Calculated properties

When Sc5IrIn4 in P4/mmm, tetragonal (+0.5% (001) biaxial strain) is calculated with DFT (r2SCAN), the a is 3.228 angstrom, the length of lattice vector c is 20.46 angstrom, the mass per unit volume is 6.824 g/cc, the average nearest-neighbor distance ⟨dNN⟩ is 3.020 angstrom, the shortest In–X distance (X in the first shell) is 3.112 angstrom and the maximum distance from In to its first-shell neighbors is 3.228 angstrom.

When Ru6Cd5P in Immm, orthorhombic is calculated with DFT (r2SCAN), the a is 4.407 angstrom, the cell length b is 6.622 angstrom, the length of lattice vector c is 13.19 angstrom, the mass per unit volume is 10.35 g/cc, the average nearest-neighbor distance ⟨dNN⟩ is 2.538 angstrom and the shortest Cd–X distance (X in the first shell) is 2.665 angstrom.

We ran DFT (r2SCAN) on Hf2Co3Ni4 in C2/m, monoclinic (-1.6% (010) biaxial strain) and found that its a is 4.523 angstrom, its cell length b is 8.204 angstrom, its length of lattice vector c is 6.213 angstrom, its mass per unit volume is 11.52 g/cc, its average nearest-neighbor distance ⟨dNN⟩ is 2.397 angstrom and its shortest Ni–X distance (X in the first shell) is 2.347 angstrom.

When PdNi7Si8 in Cm, monoclinic (+2% (010) biaxial strain) is calculated with DFT (r2SCAN), the a is 11.54 angstrom, the cell length b is 6.446 angstrom, the length of lattice vector c is 5.321 angstrom, the mass per unit volume is 6.227 g/cc, the average nearest-neighbor distance ⟨dNN⟩ is 2.290 angstrom and the shortest Ni–X distance (X in the first shell) is 2.260 angstrom.